Computed values

compound; symmetry; functional; bulk modulus K [GPa]
Hg8Zn3NiTe12; P1; r2SCAN+rVV10; 45
B16 Pt15 Si1; Cm; r2SCAN; 190
C2 Hf6 N3; P-31m; PBEsol; 230
Ag2 S1 Te1; Cmc21; r2SCAN; 42